First-principles data

## AlS3O9Cl3(10-10) in #147
r2SCAN+rVV10 results
surface energy: 0.06 J/m²

## CdRb2SiTe4(010) in #5
r2SCAN+rVV10 results
surface energy: 0.18 J/m²

## Ba4Si4C3 in P21, (100) surface
DFT-r2SCAN results
surface energy: 0.54 J/m²

## tungsten trioxide(201) in #14
DFT-r2SCAN results
remark: perhaps lowered by a distortion
surface energy: 0.50 J/m²

## AgPt(20-21) in #187
DFT-r2SCAN results
surface energy: 1.42 J/m²

## AlTc3Mo2W(110) in #129
DFT-r2SCAN results
surface energy: 2.77 J/m²

## RhSn in P6/mmm, (11-21) surface
DFT-r2SCAN results
surface energy: 1.41 J/m²

## CaLiSbSiO6(121) in #86
DFT-r2SCAN results
surface energy: 1.31 J/m²